PBEsol gives V4AgAlC2 [P-6m2, No. 187] (remark: without LO-TO splitting) a maximum zone-center phonon frequency (no LO-TO splitting) of 731 cm-1. HSE06 gives ordered Cd0.75Zn0.25Se [Amm2, No. 38] (sheared by +1.2% between the [010] and [100] axes) (remark: without LO-TO splitting) a maximum zone-center phonon frequency (no LO-TO splitting) of 193 cm-1.